trirutile magnesium bismuthate was studied in r2SCAN+rVV10, where its net moment equals 0.00 μB/atom. Zn7CoTe8 in P-4m2 was studied in r2SCAN+rVV10, where its energy of formation equals -0.46 eV/atom. Al2SiO5 in Pnnm, no. 58 (temperature: 300, grain: 20) was studied in r2SCAN, where its lattice thermal conductivity in its best direction at 300 K by the Boltzmann equation in r2SCAN equals 14.43 W/(m K), its mean lattice thermal conductivity with one isotope of each element at 300 K by the Boltzmann equation in r2SCAN equals 11.29 W/(m K), its share of the heat-carrying phonons' scattering that is by four-phonon collisions at 300 K by the Boltzmann equation in r2SCAN equals 6.4 %, its free path beyond which half of the heat is carried at 300 K by the Boltzmann equation in r2SCAN equals 49.5 nm, its lattice thermal conductivity along a at 300 K by the Boltzmann equation in r2SCAN equals 7.43 W/(m K) and its lattice thermal conductivity along b at 300 K by the Boltzmann equation in r2SCAN equals 11.81 W/(m K). Measurements on it find a thermal conductivity of 7.57 W/(m K) (andalusite, polycrystal, 298 K). Within r2SCAN+U, Ag2NiTeO6 in Imma is found to have a largest atomic moment of 1.06 μB, a magnetisation of 0.00 T, a size of the spin polarisation at Fermi level of 100 % and a lead of parallel spins over the best other order of 26 meV per magnetic atom. K2WOF6 in Cm, no. 8 was studied in r2SCAN+U+rVV10, where its calculated band gap equals 5.45 eV. In4Bi3 in I-43d, no. 220 was studied in r2SCAN, intrinsic part, bands filled at 300 K, where its spin Hall conductivity in r2SCAN equals 1219 ħ/e S/cm and its spin Hall conductivity in r2SCAN with the spin along its own flow equals 0 ħ/e S/cm. NaLiYScSeS3 in R3m, no. 160 was studied in r2SCAN, where its density equals 3.36 g/cm³, its energy above competing phases equals 24 meV/atom and its cohesive energy equals 4.80 eV/atom. Within r2SCAN+rVV10, BeAl2Se4 in Pnma, no. 62 is found to have a bulk modulus of 79 GPa.